{"formula": "low-density a-InGaZnO₄ (ρ = 4.75 g/cm³)", "case": "O atom (bonded to 1 In, 1 Ga and 1 Zn; 3.09 Å from the defect) at an O vacancy (charge +2; the missing O was bonded to 1 In and 2 Zn; nearest metals In at 2.3 Å, Zn at 2.5 Å, Zn at 2.8 Å, Ga at 3.2 Å and Ga at 3.4 Å)", "xc": "r2SCAN meta-GGA", "remark": "such values missed their lab check; a learned potential made the glass", "¹⁷O quadrupolar coupling constant C_Q [MHz]": 3.56, "quadrupole asymmetry parameter η": 0.53}